{"formula": "Zr2HfC3", "sg": "I4/mmm", "xc": "optB88-vdW", "DOS near E_F (about ±0.2 eV) [states/eV per atom]": 0.138}